[r2SCAN+rVV10] clean Si(001)-2×1, calculated in a cell of four dimers, reaction PH3(g) → PH2* + H* (dissociative adsorption) at the two atoms of one dimer (bare Si and bare Si), 1.18 nm² simulation cell: ΔZPE‡ (transition state minus adsorbed state) = -0.10 eV, ZPE correction to the transition state energy, referenced to the separated reactants = 0.00 eV, ZPE correction to the adsorption energy of the unreacted adsorbed state = 0.10 eV, zero-point energy correction to the reaction energy from the separated reactants to the product = 0.06 eV
[HSE06 on r2SCAN+rVV10 geometries] polar orthorhombic (Pca21) ZrO2, (111) film at +1% biaxial strain, uniform polarization reversal through the tetragonal structure: computed VBM–CBM gap (at the transition state) = 5.78 eV
[PBEsol ΔSCF on r2SCAN+rVV10 geometries] dried non-crystalline SiO₂ with strained, surface-exposed Si and free OH at an areal density of 1.4 nm⁻², C atom (bonded to 2 O and C) of intact adsorbed EtCOOH, adsorbate coverage of 0.69 per nm² (remark: its lab check passed, but had no case like this; one small patch, and a learned potential made the glass; the surface is metastable, as it has a lower form; at best metastable, as a reacted form is lower; less sure, as electrons probably drifted into a level that the hole pulls down): C 1s core ionization energy (relative to the vacuum level of the surface with no adsorbate, calibrated using one experimental peak) = 295.63 eV
[ωB97M-V/C-PCM//B3LYP-D4] aqueous Si(OH)₃-OPO(OH)₂ + HF reaction (Si–O cleavage, cluster model of phosphosilicate glass), 3 extra explicit H2O, [etchant] = 1 M, associative alternative to the lowest pathway found (remark: this method missed its lab check): effective activation Gibbs energy at 25 °C (maximum rise above the lowest preceding minimum, reactants included) = 45.6 kJ mol⁻¹
[RPBE//rev-vdW-DF2] NH₃/Mo(110) adsorption system (remark: the same calculation in rev-vdW-DF2 missed its lab check): adsorption energy (negative values indicate binding) = -0.67 eV
[PBEsol + Boltzmann transport with a constant mean free path] La2Ni5C3 (P4/mbm), r2SCAN structure (remark: the same calculation in r2SCAN missed its lab check): 295 K ordinary Hall coeff. (low field, B along a, − for electrons, + for holes) = 16.7 ×10⁻¹⁰ m³/C, low-field ordinary Hall coefficient RH at 295 K for B ∥ c = 39.1 ×10⁻¹⁰ m³/C, directional mean of the ordinary Hall coefficient for ωcτ ≪ 1 at 295 K (RH < 0 for electrons) = 24.2 ×10⁻¹⁰ m³/C
[LAK] Ni₅Ga₃ (Cmmm), with lattice parameters ordered a < b (remark: not checked against measurements): SF, summed over both spins = 23.1 Å⁻², mean Fermi velocity vF = 4.34 ×10⁵ m/s, g(EF), electronic density of states per atom at the Fermi level = 0.466 states/(eV atom)
[RPBE ΔSCF on r2SCAN+rVV10 geometries] clean (0001) surface of ruthenium, surface Ru atom (bonded to 9 Ru, and to F and Mo of the adsorbate; level with the adsorbate-free surface's top heavy atom) beside intact adsorbed MoF6, adsorbate coverage of 0.99 per nm² (remark: its lab check passed, but had no case like this; at best metastable, as a reacted form is lower): Ru 3d5/2 BE (vs. EF, one-point calibration to experiment) = 279.95 eV, ΔEB(Ru 3d5/2) relative to the substrate line = -0.04 eV
[optB88-vdW//rev-vdW-DF2] SiBr₂Cl on the Si-terminated (10-12) surface of TaSi₂ (remark: the same calculation in rev-vdW-DF2 missed its lab check; some starts fell apart, so it may be short-lived): formation energy (gas-phase reference states: HCl, SiH₄, HBr, H₂) = -3.47 eV
[r2SCAN meta-GGA] O-vacancy defect in a-In-Ga-Zn-O of metal composition In:Ga:Zn = 1:2:1 (atomic), Fermi level at the conduction band edge, relative to ½O₂ (remark: a learned potential made the glass; not checked against measurements): sample-to-sample standard deviation of the sum of the lowest formation energy and the long-range migration barrier, charge state +2 = 0.34 eV
[r2SCAN meta-GGA] an O vacancy holding two H in amorphous Ga-Zn oxide (Ga:Zn = 1:1), mean over sites, Fermi level at the conduction band minimum, against ½O2 and ½H2 (remark: a learned potential made the glass; not checked against measurements): energy required to form the defect in charge state +2 = 3.64 eV, energy required to form the defect in charge state 0 = 4.05 eV
[r2SCAN+rVV10] six-coordinate site of α-AlF₃(01-12), ligand transfer F* + HCl → Cl* + HF, which hands Cl to a top Al atom (originally bonded to 6 F), in-plane supercell area: 1.92 nm2 (remark: the saddle may be that of another motion): zero-point energy correction to the activation barrier, relative to the adsorbed state = -0.04 eV, ZPE correction to the transition-state energy (vs. separated reactants) = 0.03 eV
[DD-r2SCAN] BN (F-43m), O substitutional on N paired with a B vacancy defect, charge-state-specific ground-state geometry (remark: not checked against measurements): Ω_rel at q = 0 = 0.6 Å^3, slope of the defect formation energy versus biaxial strain in the (001) plane (tensile positive) for charge state 0 = -22 meV/%, rate of change of the formation energy with uniaxial-stress tensile strain along [110], q = 0, lowest value over orientations = -41 meV/%, strain derivative of the defect formation energy for uniaxial stress along [110] (tensile strain positive), charge state 0, maximum over defect orientations = 19 meV/%
[B2GP-PLYP-D3(BJ)//ωB97X-D3(BJ)] gas-phase dissociative electron attachment e⁻ + AlMe2(NH2) → AlMe2 + NH2⁻ (remark: not checked against measurements): thermochemical onset at 0 K = 4.01 eV
[r2SCAN+rVV10] polar orthorhombic Hf₀.₅Zr₀.₅O₂ (space group 29) with a cation-site Ce fraction of 6.25%, film orientation (111), biaxial strain -2%, one Hf₁₅Zr₁₅Ce₂O₆₄ SQS, switching path: uniform, polar ↔ spacer layer swap: mean anion travel with respect to the cation sublattice = 0.572 Å, effective anion charge averaged over the switching path = -1.96 e
[B2GP-PLYP-D3(BJ)//ωB97X-D3(BJ)] gas-phase dissociative electron attachment e⁻ + Se(vinyl) → Se + C2H3⁻ (remark: not checked against measurements): thermochemical onset at 0 K = 2.56 eV
[HSE06 on r2SCAN geometries] GaP (F-43m), perfect 60° dislocation, Burgers vector 1/2⟨110⟩, line along ⟨110⟩, glide plane (111), core structure: glide set, with a 5/7 ring and a single period, dipole array with cores 19 Å apart (remark: not checked against measurements): dislocation line energy (core + elastic), average of the Ga and P cores = 1.094 eV/Å
[r2SCAN ΔSCF on r2SCAN+rVV10 geometries] clean, distorted cubic TaN(100) surface, P atom (bonded to 3 H, and to Ta of the surface) of intact adsorbed PH3, adsorbate coverage of 0.65 per nm² (remark: not checked against measurements; the thin slab distorts; the surface is metastable, as it has a lower form; the slab is probably too thin, so it may be 0.4 eV off): P 2p3/2 CLS relative to P coordinated to 3 H in an isolated PH₃ molecule, with the pre-adsorption surface work function added = -1.91 eV, initial-state (IS) shift of the P 2p3/2 core-electron binding energy from that of P attached to 3 H in gaseous PH₃, corrected by adding the adsorbate-free surface's work function = 1.39 eV, screening contribution ΔE_scr to the P 2p3/2 XPS shift from P with 3 H nearest neighbours in PH₃ vapour, after adding the surface's pre-adsorption work function = -3.30 eV
[rev-vdW-DF2] Al(Me-amd)Cl₂ on RhAl(110) terminated by both Al and Rh, Me-amd: N,N'-dimethylacetamidinate: longest C-N bond length in the adsorbate = 1.48 Å, length of the C–C bond in the adsorbed state = 1.50 Å, longest Al-Cl bond length in the adsorbate = 2.29 Å
[rev-vdW-DF2] CH₃CH₂I/Cu(111) adsorption system: ΔE_ZPE,ads = 0 eV, net charge of the adsorbed species by Bader analysis = 0.11 e, work function change upon adsorption at one adsorbate per 0.9 nm² = -1.08 eV, maximum harmonic vibrational wavenumber of the adsorbate = 3051 1/cm
[HSE06 on r2SCAN geometries] non-crystalline In–Ga–Zn oxide with [In]:[Ga]:[Zn] = 10:1:1, 6 Zn atoms, sample 2, generated by quenching, no defect introduced (remark: such values missed their lab check; a learned potential made the glass): ⁶⁷Zn C_Q magnitude averaged over all sites = 23.7 MHz, mean absolute ⁶⁷Zn C_Q of the 4 ZnO4 sites = 23.9 MHz
[HSE06 on r2SCAN geometries] amorphous InGaZnO₄ quenched at 270 K/ps, Ga atom (bonded to 4 O; 3.25 Å from the defect) at an O vacancy holding two H (charge 0; as two H on metals; the missing O was bonded to 2 In, 1 Ga and 1 Zn; nearest metals Ga at 1.8 Å, In at 2.2 Å, In at 2.3 Å, Zn at 2.3 Å and In at 3.6 Å) (remark: such values missed their lab check; a learned potential made the glass): C_Q(⁷¹Ga) = 16.9 MHz
[r2SCAN meta-GGA] HfO2 (P21/c), baddeleyite structure, axes a < b < c, β = 100°, in shear on (110) along [001], other stresses relaxed: elastic strain energy per atom at a shear strain of 13.6% = 58.1 meV atom⁻¹
[HSE06 hybrid DFT] rutile GeO2 (P42/mnm), Ga on Ge's site, with the pure elements as reservoirs (remark: not checked against measurements): formation energy with the Fermi level at midgap = 0.30 eV, most stable charge state with the Fermi level at midgap = -1 e, E_f(q = 0, EF = E_VBM) = 1.97 eV, E_f(q = -1, EF = E_VBM) = 2.21 eV
[r2SCAN meta-GGA] amorphous In-Ga oxide (In:Ga = 1:2), O atom (bonded to 3 In and 1 Ga; 2.87 Å from the defect) at interstitial H (charge -1; as H on metal; nearest metals In at 1.8 Å, Ga at 1.9 Å, Ga at 3.2 Å, In at 3.3 Å and Ga at 3.7 Å) (remark: not checked against measurements; a learned potential made the glass; usually not the lowest form at this charge; without the cell's charged background, about 0.2 eV higher per unit of positive charge; with the core hole its sign may differ): initial-state chemical shift of the O 1s binding energy from its mean in the defect-free film = 0.14 eV, initial-state O 1s core-level binding energy shift relative to the same atom in the defect-free structure = -0.21 eV
[PBEsol on HSE06 geometries] alpha-Al₂O₃ (R-3c), O interstitial paired with an O interstitial, charge +2, spin 1, about C1 symmetry, nucleus: O with 1 O at 1.31 Å and 1 Al at 1.79 Å, part of the defect, 3.4 Å from the atom with the most spin: ¹⁷O hyperfine coupling (Axx + Ayy + Azz)/3 = -10.2 MHz, uniaxial hyperfine constant b of the oxygen-17 nucleus (A∥ = a + 2b) = -39.8 MHz, e²qQ/h for ¹⁷O = 12.6 MHz, site spin magnetisation (Voronoi-cell integration) = 0.449 electrons
[GGA-PBEsol] boundary self-diffusion in fcc Rh along the Σ5 (310)[001] STGB (remark: the same calculation in r2SCAN missed its lab check): activation energy for diffusion along [001] (including any defect formation energy) = 1.44 eV, activation energy for diffusion along [1-30] (including any defect formation energy) = 1.43 eV, minimum activation energy over directions, referenced to bulk diffusion = -2.64 eV
[rev-vdW-DF2//r2SCAN+rVV10] amorphous WO3 with 4.1 OH per nm² (a model of tungsten's native oxide), reaction O-H* + SiMe2(NMe2)2 → O-SiMe2(NMe2)* + HNMe2 (with further changes of bonds; SiMe2(NMe2)2 = bis(dimethylamino)dimethylsilane), 1.46 nm² cell (remark: not checked against measurements; one patch of a glass that a learned potential made; other bonds change too): energy change of reaction from isolated reactants to adsorbed products = -2.01 eV, overall reaction energy, separated reactants to separated products = -1.57 eV, reaction energy for desorption of the gaseous product = 0.44 eV
[ωB97X-D3(BJ)] pre-reaction complex of the gas-phase oxidative addition RhCl(CO)₂ + HI → RhHClI(CO)₂, singlet spin state: length of the I–H bond that is cleaved in the reaction = 1.62 Å, I-H Mayer bond order (bond broken by the reaction) = 0.93, Rh-I bond distance (bond that forms during the reaction) = 2.65 Å, MBO of the Rh–I bond that forms in the reaction = 0.50, Rh-H bond distance (bond that forms during the reaction) = 3.08 Å, MBO of the Rh–H bond that forms in the reaction = 0.00
[rev-vdW-DF2] SiH₂Br* → SiH₂* + Br* on the Si-terminated tetragonal MoSi₂(112) surface: stretched Si-Br bond length in the TS geometry (bond breaking) = 2.58 Å, magnitude of the imaginary frequency at the transition state in the rigid-slab approximation = 42 1/cm, q_Bader(ads) at the TS = -0.29 e, zero-point energy correction to the forward activation energy = -0.02 eV
[LAK on r2SCAN geometries] non-crystalline In–Ga–Zn oxide with [In]:[Ga]:[Zn] = 2:1:2, Ga atom (bonded to 4 O; 2.35 Å from the defect) at interstitial H (charge +1; as a hydroxyl; nearest metals Ga at 2.3 Å, Ga at 2.3 Å, Zn at 2.7 Å, In at 2.8 Å and Zn at 3.0 Å) (remark: such values missed their lab check; a learned potential made the glass; the sign means little, as η is near 1): C_Q(⁷¹Ga) = -14.8 MHz
[HSE06 on r2SCAN+rVV10 geometries] layered hexagonal AlN (layers constrained to be planar) with 16.7% of the cations replaced by B atoms that fill adjacent basal planes one after another, fully relaxed Al₄₀B₈N₄₈ supercell (remark: this method missed its lab check): computed VBM–CBM gap (counting any defect levels) = 3.83 eV